{"formula": "gallium nitride", "case": "manganese-hydrogen pair (Mn(Ga)–H(i)), charge 0, spin 5/2, about C3v symmetry, nucleus: Ga with 4 N at 1.93 to 1.95 Å, 3.85 Å from the atom with the most spin, mean of 3 alike", "xc": "r2SCAN on HSE06 geometries", "⁶⁹Ga quadrupolar coupling constant CQ [MHz]": 11.0, "site spin magnetisation (Voronoi-cell integration) [electrons]": 0.000}